Relaxed structures from a DFT study of Ta on Au's site at the 1/2⟨110⟩ 60° dislocation in Au (Fm-3m)

They can include metastable forms and reference structures, such as a clean host or a free molecule. Learned potentials proposed many of the starting structures, and made any amorphous part.

The defect in the dipole's cell (Au629Ta), relaxed in PBEsol with the first 429 atoms held:
630
Lattice="43.9403 0 -0.7218 1.2405 28.2963 0.7132 0 0 8.6613" pbc="T T T"
Au 36.045 0.956 -0.277
Au 20.598 1.246 -0.286
Au 27.482 3.318 -0.309
Au 32.586 3.256 -0.284
Au 22.343 3.484 -0.265
Au 42.462 10.467 -0.264
Au 44.093 12.923 -0.321
Au 37.706 3.279 -0.156
Au 29.203 5.614 -0.243
Au 34.266 5.583 -0.192
Au 24.117 5.735 -0.234
Au 30.933 7.942 -0.177
Au 25.957 8.037 -0.189
Au 40.888 8.031 -0.162
Au 37.557 10.347 -0.157
Au 39.202 12.779 -0.186
Au 40.848 15.215 -0.201
Au 42.473 17.647 -0.219
Au 41.219 1.049 -0.068
Au 39.33 5.637 -0.109
Au 35.922 7.942 -0.146
Au 42.842 3.41 -0.025
Au 3.418 10.666 0.269
Au 1.867 8.208 0.388
Au 1.799 15.387 0.369
Au 20.11 27.293 0.397
Au 40.818 26.998 0.543
Au 42.774 22.468 0.58
Au 0.494 5.775 0.713
Au 44.384 24.811 0.692
Au 2.457 1.239 0.805
Au 4.097 3.591 0.917
Au 7.662 1.351 1.085
Au 30.035 3.273 1.136
Au 18.012 1.334 1.193
Au 12.848 1.4 1.218
Au 35.143 3.259 1.212
Au 24.919 3.391 1.15
Au 19.751 3.582 1.217
Au 31.735 5.588 1.218
Au 26.666 5.664 1.198
Au 21.545 5.822 1.233
Au 5.761 5.899 1.224
Au 43.357 8.107 1.224
Au 40.011 10.398 1.245
Au 41.647 12.837 1.196
Au 43.294 15.285 1.17
Au 38.634 0.983 1.28
Au 9.334 3.659 1.262
Au 14.542 3.7 1.284
Au 36.798 5.597 1.295
Au 16.305 5.97 1.303
Au 33.429 7.931 1.283
Au 28.44 7.978 1.257
Au 38.409 7.977 1.301
Au 23.492 8.119 1.263
Au 18.646 8.322 1.307
Au 41.597 20.023 1.274
Au 43.805 1.14 1.448
Au 40.27 3.332 1.357
Au 41.872 5.698 1.374
Au 11.007 5.981 1.366
Au 9.122 8.33 1.445
Au 13.89 8.419 1.369
Au 20.42 10.669 1.357
Au 15.572 10.831 1.417
Au 10.721 10.801 1.496
Au 12.356 13.234 1.533
Au 17.24 13.196 1.471
Au 18.917 15.545 1.533
Au 4.005 22.616 1.545
Au 2.067 27.171 1.468
Au 5.866 10.718 1.619
Au 7.485 13.149 1.627
Au 9.132 15.587 1.625
Au 14.023 15.634 1.564
Au 10.79 18.008 1.618
Au 15.715 18.008 1.606
Au 7.477 20.34 1.625
Au 12.456 20.394 1.639
Au 9.081 22.722 1.625
Au 5.604 24.982 1.56
Au 7.237 27.334 1.633
Au 4.296 8.295 1.67
Au 4.246 15.476 1.737
Au 5.88 17.917 1.686
Au 2.531 20.204 1.712
Au 17.445 20.357 1.665
Au 14.144 22.739 1.703
Au 10.732 25.063 1.705
Au 0.971 10.565 1.813
Au 2.598 13.026 1.765
Au 0.98 17.745 1.847
Au 15.841 25.058 1.786
Au 12.407 27.382 1.825
Au 17.54 27.356 1.858
Au 41.772 24.726 1.986
Au 43.414 27.073 2.108
Au 1.488 3.501 2.22
Au 3.093 5.848 2.314
Au 5.052 1.319 2.366
Au 36.045 0.956 2.61
Au 20.598 1.246 2.601
Au 10.262 1.38 2.627
Au 27.482 3.318 2.578
Au 32.586 3.256 2.603
Au 22.343 3.484 2.622
Au 6.723 3.623 2.591
Au 29.203 5.614 2.644
Au 42.462 10.467 2.623
Au 44.093 12.923 2.566
Au 44.024 20.101 2.555
Au 15.429 1.388 2.66
Au 37.706 3.279 2.731
Au 11.938 3.695 2.737
Au 17.148 3.66 2.698
Au 34.266 5.583 2.695
Au 24.117 5.735 2.653
Au 18.942 5.908 2.709
Au 30.933 7.942 2.711
Au 35.922 7.942 2.741
Au 25.957 8.037 2.698
Au 40.888 8.031 2.725
Au 21.054 8.219 2.725
Au 37.557 10.347 2.73
Au 39.202 12.779 2.701
Au 40.848 15.215 2.687
Au 42.473 17.647 2.668
Au 41.219 1.049 2.819
Au 39.33 5.637 2.779
Au 8.383 5.939 2.796
Au 13.651 5.997 2.784
Au 11.514 8.386 2.846
Au 16.263 8.397 2.781
Au 22.843 10.556 2.78
Au 17.998 10.77 2.828
Au 42.842 3.41 2.863
Au 13.146 10.839 2.897
Au 19.678 13.114 2.891
Au 14.798 13.238 2.943
Au 1.439 22.538 2.922
Au 3.031 24.902 2.941
Au 6.713 8.3 2.967
Au 8.297 10.752 2.992
Au 9.92 13.196 3.019
Au 11.576 15.624 3.033
Au 16.472 15.608 2.99
Au 18.173 17.963 3.049
Au 6.548 22.679 3.028
Au 4.653 27.264 2.984
Au 5.044 13.1 3.134
Au 6.69 15.538 3.118
Au 8.333 17.971 3.086
Au 13.252 18.023 3.052
Au 4.998 20.283 3.091
Au 9.963 20.378 3.069
Au 14.952 20.387 3.098
Au 11.613 22.74 3.112
Au 8.168 25.039 3.072
Au 3.418 10.666 3.156
Au 3.428 17.845 3.199
Au 16.676 22.719 3.165
Au 18.393 25.019 3.232
Au 13.289 25.069 3.204
Au 9.827 27.364 3.191
Au 1.867 8.208 3.275
Au 1.799 15.387 3.256
Au 20.11 27.293 3.284
Au 14.975 27.384 3.3
Au 40.818 26.998 3.43
Au 42.774 22.468 3.467
Au 0.494 5.775 3.6
Au 44.384 24.811 3.579
Au 2.457 1.239 3.692
Au 4.097 3.591 3.804
Au 7.662 1.351 3.972
Au 30.035 3.273 4.023
Au 24.919 3.391 4.037
Au 18.012 1.334 4.08
Au 12.848 1.4 4.105
Au 35.143 3.259 4.099
Au 19.751 3.582 4.104
Au 9.334 3.659 4.149
Au 31.735 5.588 4.105
Au 26.666 5.664 4.085
Au 21.545 5.822 4.12
Au 5.761 5.899 4.111
Au 28.44 7.978 4.144
Au 43.357 8.107 4.111
Au 40.011 10.398 4.132
Au 41.647 12.837 4.083
Au 43.294 15.285 4.057
Au 38.634 0.983 4.167
Au 40.27 3.332 4.244
Au 14.542 3.7 4.171
Au 36.798 5.597 4.182
Au 16.305 5.97 4.191
Au 33.429 7.931 4.17
Au 38.409 7.977 4.188
Au 23.492 8.119 4.15
Au 18.646 8.322 4.194
Au 20.42 10.669 4.245
Au 41.597 20.023 4.161
Au 43.805 1.14 4.335
Au 41.872 5.698 4.261
Au 11.007 5.981 4.253
Au 9.122 8.33 4.332
Au 13.89 8.419 4.257
Au 15.572 10.831 4.304
Au 10.721 10.801 4.383
Au 12.356 13.234 4.42
Au 17.24 13.196 4.358
Au 18.917 15.545 4.42
Au 4.005 22.616 4.433
Au 5.604 24.982 4.447
Au 2.067 27.171 4.355
Au 5.866 10.718 4.506
Au 7.485 13.149 4.514
Au 9.132 15.587 4.512
Au 14.023 15.634 4.451
Au 10.79 18.008 4.505
Au 15.715 18.008 4.493
Au 7.477 20.34 4.512
Au 12.456 20.394 4.526
Au 9.081 22.722 4.512
Au 7.237 27.334 4.52
Au 4.296 8.295 4.557
Au 4.246 15.476 4.624
Au 5.88 17.917 4.573
Au 2.531 20.204 4.599
Au 17.445 20.357 4.552
Au 14.144 22.739 4.59
Au 10.732 25.063 4.592
Au 0.971 10.565 4.7
Au 2.598 13.026 4.652
Au 0.98 17.745 4.734
Au 15.841 25.058 4.673
Au 12.407 27.382 4.712
Au 17.54 27.356 4.746
Au 41.772 24.726 4.873
Au 43.414 27.073 4.996
Au 1.488 3.501 5.107
Au 3.093 5.848 5.201
Au 5.052 1.319 5.253
Au 44.024 20.101 5.442
Au 36.045 0.956 5.497
Au 20.598 1.246 5.488
Au 10.262 1.38 5.514
Au 15.429 1.388 5.547
Au 27.482 3.318 5.465
Au 32.586 3.256 5.49
Au 22.343 3.484 5.51
Au 6.723 3.623 5.478
Au 29.203 5.614 5.531
Au 24.117 5.735 5.54
Au 42.462 10.467 5.51
Au 44.093 12.923 5.453
Au 37.706 3.279 5.618
Au 11.938 3.695 5.624
Au 17.148 3.66 5.586
Au 34.266 5.583 5.582
Au 18.942 5.908 5.596
Au 30.933 7.942 5.598
Au 35.922 7.942 5.628
Au 25.957 8.037 5.586
Au 40.888 8.031 5.612
Au 21.054 8.219 5.612
Au 37.557 10.347 5.617
Au 39.202 12.779 5.588
Au 40.848 15.215 5.574
Au 42.473 17.647 5.555
Au 41.219 1.049 5.706
Au 39.33 5.637 5.666
Au 8.383 5.94 5.683
Au 13.651 5.997 5.671
Au 11.514 8.386 5.733
Au 16.263 8.397 5.668
Au 22.843 10.556 5.667
Au 17.998 10.77 5.715
Au 42.842 3.41 5.75
Au 13.145 10.839 5.784
Au 19.678 13.114 5.778
Au 14.798 13.238 5.83
Au 1.439 22.538 5.809
Au 3.031 24.902 5.828
Au 6.713 8.3 5.855
Au 8.297 10.752 5.879
Au 9.92 13.196 5.906
Au 11.576 15.624 5.92
Au 16.472 15.608 5.877
Au 13.252 18.023 5.939
Au 18.173 17.963 5.936
Au 6.548 22.679 5.916
Au 4.653 27.264 5.871
Au 3.418 10.666 6.043
Au 5.044 13.1 6.021
Au 6.69 15.538 6.005
Au 8.333 17.971 5.973
Au 4.998 20.283 5.978
Au 9.963 20.378 5.956
Au 14.952 20.387 5.985
Au 11.613 22.74 5.999
Au 8.168 25.039 5.959
Au 1.799 15.387 6.143
Au 3.428 17.845 6.086
Au 16.676 22.719 6.052
Au 18.393 25.019 6.119
Au 13.289 25.069 6.091
Au 9.827 27.364 6.078
Au 1.867 8.208 6.162
Au 20.11 27.293 6.171
Au 14.975 27.384 6.187
Au 40.818 26.998 6.317
Au 42.774 22.468 6.354
Au 0.494 5.775 6.487
Au 44.384 24.811 6.466
Au 2.457 1.239 6.579
Au 4.097 3.591 6.692
Au 7.662 1.351 6.859
Au 30.035 3.273 6.91
Au 24.919 3.391 6.925
Au 43.294 15.285 6.944
Au 18.012 1.334 6.968
Au 12.848 1.4 6.992
Au 35.143 3.259 6.987
Au 19.751 3.582 6.991
Au 9.334 3.659 7.037
Au 31.735 5.588 6.992
Au 26.666 5.664 6.973
Au 21.545 5.822 7.007
Au 5.761 5.899 6.998
Au 28.44 7.978 7.031
Au 23.492 8.119 7.038
Au 43.357 8.107 6.999
Au 40.011 10.398 7.019
Au 41.647 12.837 6.971
Au 41.597 20.023 7.048
Au 38.634 0.983 7.053
Au 40.27 3.332 7.131
Au 14.542 3.7 7.058
Au 36.798 5.597 7.069
Au 41.872 5.698 7.149
Au 11.007 5.981 7.14
Au 16.305 5.97 7.078
Au 33.429 7.931 7.057
Au 38.409 7.977 7.075
Au 18.646 8.322 7.081
Au 13.89 8.419 7.144
Au 20.42 10.669 7.131
Au 43.805 1.14 7.223
Au 9.122 8.33 7.219
Au 15.572 10.831 7.191
Au 17.24 13.196 7.245
Au 2.067 27.171 7.242
Au 10.721 10.801 7.27
Au 12.356 13.234 7.307
Au 18.917 15.545 7.307
Au 14.023 15.634 7.338
Au 4.005 22.616 7.32
Au 5.604 24.982 7.334
Au 4.296 8.295 7.444
Au 5.866 10.718 7.393
Au 7.485 13.149 7.402
Au 9.132 15.587 7.399
Au 10.79 18.008 7.392
Au 15.715 18.008 7.38
Au 7.477 20.34 7.399
Au 12.456 20.394 7.413
Au 17.445 20.357 7.439
Au 9.081 22.722 7.399
Au 7.237 27.334 7.407
Au 2.598 13.026 7.539
Au 4.246 15.476 7.511
Au 5.88 17.917 7.461
Au 2.531 20.204 7.486
Au 14.144 22.739 7.477
Au 10.732 25.063 7.479
Au 0.971 10.565 7.586
Au 0.98 17.745 7.621
Au 15.841 25.058 7.56
Au 12.407 27.382 7.599
Au 17.54 27.356 7.633
Au 41.772 24.726 7.76
Au 43.414 27.073 7.883
Au 1.488 3.502 7.994
Au 5.052 1.319 8.14
Au 3.093 5.848 8.088
Au 44.024 20.101 8.33
Au 10.262 1.38 8.401
Au 15.429 1.388 8.434
Au 6.723 3.623 8.365
Au 11.938 3.695 8.511
Au 17.148 3.66 8.472
Au 18.942 5.908 8.483
Au 21.054 8.219 8.499
Au 8.383 5.939 8.569
Au 13.651 5.997 8.558
Au 11.514 8.386 8.62
Au 16.263 8.397 8.555
Au 22.843 10.556 8.554
Au 17.998 10.77 8.602
Au 6.713 8.3 8.741
Au 13.146 10.839 8.671
Au 19.678 13.114 8.665
Au 14.798 13.238 8.717
Au 1.439 22.538 8.695
Au 3.031 24.902 8.715
Au 8.297 10.752 8.766
Au 9.92 13.196 8.793
Au 11.576 15.624 8.807
Au 16.472 15.608 8.764
Au 13.252 18.023 8.826
Au 18.173 17.963 8.823
Au 9.963 20.378 8.843
Au 6.548 22.679 8.802
Au 8.168 25.039 8.846
Au 4.653 27.264 8.757
Au 5.044 13.1 8.908
Au 6.69 15.538 8.892
Au 8.333 17.971 8.86
Au 4.998 20.283 8.865
Au 14.952 20.387 8.872
Au 11.613 22.74 8.886
Au 16.676 22.719 8.939
Au 3.428 17.845 8.973
Au 18.393 25.019 9.006
Au 13.289 25.069 8.977
Au 9.827 27.364 8.965
Au 14.975 27.384 9.074
Au 30.897 0.939 -0.381
Au 25.767 1.044 -0.361
Au 32.634 10.305 -0.126
Au 27.718 10.38 -0.125
Au 29.417 12.732 -0.062
Au 34.315 12.69 -0.103
Au 35.973 15.12 -0.089
Au 37.604 17.566 -0.063
Au 24.541 12.901 -0.034
Au 31.092 15.096 -0.012
Au 26.226 15.259 0.036
Au 32.783 17.451 0.026
Au 39.182 20.025 -0.033
Au 21.357 15.453 0.075
Au 27.931 17.648 0.099
Au 23.058 17.793 0.143
Ta 29.678 19.926 0.133
Au 34.402 19.923 0.077
Au 32.119 22.313 0.146
Au 37.478 22.383 0.116
Au 24.857 20.132 0.195
Au 19.936 20.299 0.223
Au 26.852 22.463 0.218
Au 33.89 24.598 0.182
Au 28.708 24.665 0.221
Au 21.747 22.603 0.271
Au 39.14 24.699 0.313
Au 23.519 24.864 0.303
Au 30.439 26.937 0.261
Au 35.592 26.93 0.285
Au 25.27 27.105 0.323
Au 33.463 0.938 1.089
Au 28.335 0.978 1.063
Au 23.183 1.145 1.116
Au 30.171 10.326 1.319
Au 35.1 10.31 1.309
Au 25.276 10.458 1.324
Au 36.759 12.73 1.305
Au 38.408 15.168 1.304
Au 40.028 17.6 1.314
Au 31.864 12.693 1.366
Au 26.976 12.809 1.392
Au 22.111 13.007 1.427
Au 33.538 15.073 1.401
Au 35.189 17.51 1.435
Au 28.654 15.163 1.454
Au 23.789 15.347 1.499
Au 30.332 17.53 1.503
Au 32.024 19.891 1.544
Au 36.782 19.991 1.484
Au 25.486 17.688 1.566
Au 20.62 17.887 1.599
Au 27.297 20.043 1.593
Au 29.499 22.305 1.592
Au 34.845 22.334 1.552
Au 31.294 24.609 1.645
Au 36.523 24.658 1.648
Au 22.408 20.222 1.659
Au 40.104 22.424 1.67
Au 24.3 22.523 1.697
Au 19.209 22.672 1.725
Au 26.102 24.775 1.712
Au 33.013 26.913 1.697
Au 27.862 26.999 1.729
Au 20.949 24.951 1.775
Au 38.201 26.968 1.823
Au 22.686 27.203 1.807
Au 30.9 0.941 2.504
Au 25.764 1.054 2.521
Au 32.635 10.3 2.759
Au 27.717 10.378 2.762
Au 29.416 12.733 2.823
Au 34.315 12.69 2.786
Au 35.975 15.116 2.8
Au 37.605 17.566 2.826
Au 39.192 20.025 2.848
Au 24.541 12.896 2.852
Au 31.093 15.091 2.876
Au 26.217 15.234 2.923
Au 32.758 17.476 2.917
Au 21.355 15.453 2.961
Au 27.892 17.564 3
Au 23.057 17.792 3.028
Au 29.664 19.924 2.992
Au 34.408 19.926 2.973
Au 32.232 22.33 3.033
Au 37.486 22.385 3.003
Au 24.854 20.13 3.086
Au 19.926 20.297 3.105
Au 26.897 22.44 3.106
Au 33.926 24.626 3.067
Au 28.712 24.669 3.112
Au 30.439 26.94 3.146
Au 21.749 22.603 3.16
Au 39.145 24.7 3.201
Au 23.518 24.866 3.191
Au 35.602 26.94 3.172
Au 25.269 27.107 3.211
Au 33.465 0.941 3.978
Au 28.337 0.975 3.95
Au 23.183 1.149 4.004
Au 30.171 10.325 4.205
Au 35.099 10.31 4.197
Au 25.274 10.455 4.211
Au 36.76 12.728 4.193
Au 38.41 15.167 4.191
Au 40.032 17.6 4.201
Au 31.866 12.682 4.254
Au 26.975 12.798 4.282
Au 22.11 13.006 4.314
Au 28.657 15.137 4.345
Au 33.533 15.083 4.284
Au 35.179 17.513 4.318
Au 23.786 15.343 4.388
Au 30.328 17.505 4.401
Au 32.022 19.904 4.443
Au 36.806 19.989 4.368
Au 34.872 22.34 4.442
Au 25.472 17.686 4.456
Au 20.623 17.887 4.487
Au 27.28 20.027 4.495
Au 22.386 20.221 4.544
Au 29.564 22.352 4.499
Au 31.317 24.623 4.526
Au 36.535 24.665 4.536
Au 40.111 22.424 4.559
Au 24.31 22.522 4.577
Au 19.205 22.671 4.611
Au 26.111 24.774 4.592
Au 33.018 26.921 4.587
Au 27.853 27.021 4.614
Au 20.948 24.952 4.662
Au 38.205 26.97 4.711
Au 22.684 27.206 4.695
Au 30.899 0.94 5.394
Au 25.764 1.052 5.417
Au 32.636 10.298 5.651
Au 27.716 10.376 5.651
Au 29.417 12.727 5.714
Au 34.314 12.694 5.67
Au 24.541 12.896 5.741
Au 35.975 15.118 5.684
Au 37.604 17.567 5.708
Au 39.192 20.028 5.746
Au 31.092 15.097 5.764
Au 26.217 15.236 5.811
Au 21.357 15.452 5.849
Au 32.756 17.481 5.807
Au 34.406 19.927 5.843
Au 27.896 17.565 5.86
Au 23.057 17.794 5.921
Au 29.657 19.937 5.942
Au 32.237 22.332 5.909
Au 37.486 22.386 5.89
Au 24.85 20.131 5.962
Au 19.927 20.299 6.002
Au 26.887 22.445 5.976
Au 21.747 22.603 6.042
Au 33.929 24.628 5.957
Au 28.71 24.673 5.987
Au 30.439 26.939 6.036
Au 39.143 24.7 6.089
Au 23.518 24.866 6.075
Au 35.603 26.94 6.061
Au 25.268 27.107 6.095
Au 28.335 0.977 6.838
Au 33.464 0.937 6.866
Au 23.183 1.145 6.891
Au 30.172 10.324 7.093
Au 35.1 10.312 7.083
Au 25.275 10.457 7.099
Au 31.864 12.694 7.138
Au 36.76 12.731 7.08
Au 38.408 15.168 7.078
Au 40.028 17.601 7.088
Au 26.975 12.806 7.171
Au 22.111 13.008 7.202
Au 33.538 15.077 7.168
Au 28.654 15.156 7.236
Au 35.189 17.513 7.199
Au 23.791 15.348 7.276
Au 30.33 17.536 7.301
Au 25.49 17.693 7.344
Au 32.02 19.905 7.341
Au 36.781 19.991 7.253
Au 34.847 22.335 7.334
Au 20.62 17.886 7.375
Au 27.293 20.061 7.395
Au 22.408 20.221 7.43
Au 29.49 22.314 7.403
Au 40.105 22.423 7.446
Au 31.294 24.608 7.405
Au 36.521 24.658 7.426
Au 24.296 22.523 7.46
Au 19.208 22.672 7.498
Au 26.1 24.777 7.476
Au 20.95 24.951 7.549
Au 33.013 26.912 7.476
Au 27.861 26.999 7.5
Au 38.199 26.968 7.6
Au 22.685 27.203 7.582
